DFT results

Q: What does an optimally tuned hybrid (PBE-based, with a spin-orbit correction) give for NbBO4 (space group I41/amd)?
A: The theoretical smallest vertical gap minus fundamental gap at the optimally tuned hybrid level is 0.04 eV.

Task: estimate the an optimally tuned hybrid (PBE-based, with a spin-orbit correction) result for HfO2 (space group Pca21).
Answer: theoretical smallest vertical gap minus fundamental gap at the optimally tuned hybrid level 0.30 eV

Q: What does an optimally tuned hybrid (PBE-based, with a spin-orbit correction) give for hexagonal NaBaSb (space group P6̄2m)?
A: The theoretical smallest vertical gap minus fundamental gap at the optimally tuned hybrid level is 0.00 eV.

Q: What does an optimally tuned hybrid (PBE-based, with a spin-orbit correction) give for rhombohedral MgHgO₂ (space group R3̄m)?
A: The theoretical smallest vertical gap minus fundamental gap at the optimally tuned hybrid level is 0.52 eV.

Task: estimate the an optimally tuned hybrid (PBE-based, with a spin-orbit correction) result for In3(PO4)2 (space group I-43d).
Answer: theoretical smallest vertical gap minus fundamental gap at the optimally tuned hybrid level 0.00 eV

Task: estimate the an optimally tuned hybrid (PBE-based, with a spin-orbit correction) result for half-Heusler LiCdP.
Answer: theoretical smallest vertical gap minus fundamental gap at the optimally tuned hybrid level 0.00 eV